First-principles data

Calculations on Cu2TeS (space group Cmc21) with PET-OMAD-S (machine-learned potential) yield a G_VRH of 24.66 GPa, a VRH Young's modulus of 65.03 GPa, a Poisson's ratio (Voigt–Reuss–Hill average) of 0.319, an isotropic aggregate V_P of 3.922 km s⁻¹, a S-wave velocity of the polycrystalline material of 2.024 km s⁻¹ and a θ_D^el of 249.5 K.
Calculations on Ba2TlIO6 (space group R3) (on the lattice of Sr2TlIO6) with RS-DDH yield a calculated band gap of 3.01 eV.
Calculations on VSi (space group P2_13, #198) with MACE-MPA-0 (machine-learned potential) yield a formation energy from the elements of -0.43 eV atom⁻¹.
Calculations on AlRuBa2O6 (space group Fm-3m, #225) with GGA-PBEsol (remark: not the ground state) yield a lowest optical phonon frequency at Γ (imaginary shown as negative) of 136.6 cm^-1.
Calculations on PrIrPt (space group Imma) (-3% uniaxial strain along [100]) with r²SCAN yield an atomic volume of 18.7 A^3/atom.
With GGA-PBEsol, we obtain for MoW2TaSi8 (space group Pmmm, #47) a lowest optical phonon frequency at Γ (imaginary shown as negative) of 143.9 cm^-1, an e-ph coupling constant of 0.224 and an average distance an electron travels between collisions at room temperature of 11.31 nm.
With r²SCAN, we obtain for Ag2ScF5 (space group Immm) (remark: without LO-TO splitting) a top zone-centre optical mode of 523 cm^-1.
With r²SCAN+rVV10, we obtain for PdFe4V (space group F-43m, #216) (at the lattice parameters of NbFe4Pd) (remark: doubtful) a magnetization M of 1.36 μ_B/atom.
Calculations on AuHgBa2As2 (space group P-6m2, #187) with vdW-DF-C09 (remark: doubtful: it relaxed to a cell whose proportions differ from the given one's by over 8%) yield a calculated band gap of 0.00 eV.
With mBJ, we obtain for ZrSiN2O (space group Cc) an effective mass of electrons of 2.48 m_e.
Calculations on YCsTeSe (space group R3m, #160) (at the lattice parameters of CsAcTeSe) with GGA-PBEsol yield a low-frequency dielectric constant of 19.1.
Calculations on Cd2HgZnS4 (space group P3m1) with DD-RSH-CAM yield a calculated lowest direct bandgap of 2.095 eV.